Computed values

Task: estimate the HSE06 hybrid DFT result for neutral V_Zn (site 3 of 3) in Ga3Zn4Ba2Si (space group No. 115) (simulation box of 30 atoms).
Answer: density of states within about 0.4 eV of the Fermi energy 0.392 states/eV per atom

Task: estimate the SOGGA result for La substituting for Sr in Sr2Pd6BSi (space group R-3m) (1 in 8).
Answer: density of states within about 0.4 eV of the Fermi energy 0.391 states/eV per atom